Formula, Space group, Functional, Volume [Å³ per atom]
Ce(CO3)2, "I-42d, #122", r2SCAN, 11.6